formula	space group	method	DOS within ~0.2 eV of E_F [states/eV per atom]
orthorhombic TiTa2Ge2Si4	C222	DFT (r2SCAN)	0.234
tetragonal In4BiSb2Se	I-42m	r²SCAN+D4	0.253